First-principles data

Crystal; Symmetry; System; Theory; Remark; Result
AlCuSTe; Cc, monoclinic; selenium dopant on a tellurium site, 1 in 10; GGA-PBEsol; -; substitutional energy -0.64 eV
NbCrN; P4/nmm; (110) surface, 10.6 Å film; optB88-vdW; doubtful: it includes the strain energy of another functional's geometry; γ_surf 2.28 J/m²
ordered ZrTe₀.₅Se₁.₅; Pmn2₁, orthorhombic; -; r2SCAN0; -; calculated band gap 1.35 eV
TiNb₂Hf₂C₅; R3m, rhombohedral; neutral missing hafnium atom (site 1 of 2), 40-atom cell; r²SCAN; -; density of states within about 0.4 eV of the Fermi energy 0.233 states/eV per atom
CrMoC₂; P3̄m1, trigonal; neutral missing carbon atom (site 1 of 2), 32-atom cell; HSE; -; density of states within about 0.4 eV of the Fermi energy 0.358 states/eV per atom
PdPtHfSc; F4̄3m, cubic; neutral missing scandium atom, 32-atom cell; GGA-PBEsol; -; density of states within about 0.4 eV of the Fermi energy 0.728 states/eV per atom
IrZnGa4; I4/mcm; neutral Zn vacancy, 24-atom cell; HSE; -; density of states within about 0.4 eV of the Fermi energy 0.324 states/eV per atom
Al₄CuNiW₂; Pmmm, orthorhombic; -; r2SCAN-L; -; calculated band gap 0.00 eV